DFT results

* (CH3)3CNH2* → (CH3)3CNH* + H* on the Mo/Si-terminated (110) surface of tetragonal MoSi2: harmonic transition-state theory on r²SCAN+rVV10//rev-vdW-DF2 (remark: the same calculation in rev-vdW-DF2 missed its lab check on barriers) log10(kf/s⁻¹) at 200 °C -0.8, log10(kf/s⁻¹) at 300 °C 1.5, log10(kf/s⁻¹) at 400 °C 3.2, lg(k_rev/s⁻¹) at 300 °C, site-normalised, unit coverages 2.0, log10 of the reactive uptake coefficient per gas-surface collision at T = 300 °C -3.8